Ca2Ir2In (space group P4/mbm) by HSE12s -> density of states within about 0.2 eV of the Fermi level 0.189 states/eV per atom
Ir3Co, (100) slab, thickness ~8 Å, Ni replacing the outermost Co atoms by GGA-PBEsol (remark: doubtful) -> density of states within about 0.2 eV of the Fermi level 1.494 states/eV per atom
CaPdAlSi2 (space group I-4m2) by DFT-LDA -> density of states within about 0.2 eV of the Fermi level 0.224 states/eV per atom
Sc2RuSn (space group P4/mmm), (110)-oriented surface, t_film = 9.1 Å by HSE03 (remark: doubtful) -> density of states within about 0.2 eV of the Fermi level 0.627 states/eV per atom